Y4SiSe3 (I4/mmm), (100) surface, 5.7 Å film / r2SCAN+SOC (remark: doubtful: it includes the strain energy of another functional's geometry) / surface formation energy 0.66 J/m2
Sn2OFBr (Cmme) / SevenNet-l3i5 (machine-learned potential) / E_form -1.48 eV/atom
VWMoGe6 (Fmm2) / PET-OMat-S (machine-learned potential) / E_form -0.07 eV/atom
CdZr (No. 129), (001) face, 8.9 Å thick / HSE06 (remark: doubtful: it includes the strain energy of another functional's geometry) / surface formation energy 2.40 J/m2
ordered BiI2.5Br0.5 (No. 1) / PET-OMAD-S+D3(BJ) (machine-learned potential) / E_form -0.85 eV/atom
Ru2B3 (P63/mmc), Ag substituting for Ru, 1 in 16 / PBEsol / ΔE_sub 4.16 eV
Ag5Al7 (P2/m), neutral Ag vacancy (next to 6 Ag and 6 Al), 24-atom cell / r²SCAN / avg. 1NN radial relaxation around the defect (+ outward, − inward) -0.054 Å / maximum host-atom displacement 0.137 Å
ε-InSe (No. 187), beryllium at the selenium position (site 2 of 2), sublattice concentration 1/16 / r2SCAN+rVV10 (remark: doubtful) / ΔE_sub 4.24 eV